DFT-r2SCAN run on PbO₂ (Pnma) finished: CIELAB lightness L* = 54, CIE a* = 0.00, b* coordinate in CIELAB colour space = -1, C*ab = 1